Calculated properties

## Ta2In2CS2 (R-3m)
r2SCAN, from the Fermi surface results
mean plasma frequency: 5.79 eV